| Crystal | Symmetry | Method | Remark | RPBE dissociative adsorption energy of CH4 (adjacent fragments) [eV] |
|---|---|---|---|---|
| PdAsSe(100) slab | P2_13 | RPBE | - | 2.00 |
| Ga3NiLa(112) slab | I4mm | RPBE | - | 0.45 |
| SnNiSc(101) slab | Pnma | RPBE | - | 0.19 |
| Ni2SbTe2(100) slab | Amm2 | RPBE | on the Te side of (100), next to Te | 2.40 |
| SnIn3Pd2(111) slab | Pn-3m | RPBE | on (111), nearest to In and Pd | 1.25 |
| SnNiLu(210) slab | Pnma | RPBE | - | -0.09 |
| Al3Pd2La(10-10) slab | P6/mmm | RPBE | - | 0.07 |
| Ga3ZnRh2Er2(100) slab | Cm | RPBE | on the first side of (100), nearest to Er and Rh | 0.56 |